Simulation summary

K2Li(NH2)3 in P42/m was studied in r²SCAN (remark: without LO-TO splitting), where its highest zone-center phonon equals 3457 cm⁻¹.

hexagonal SnKAs in P63mc (calculated at 300 K) was studied in r²SCAN+rVV10, where its cubic forces at classical thermal displacements percent of harmonic equals 20, its four phonon percent of heat carrying phonons scattering equals 12 and its tunnelling percent of conductivity equals 2.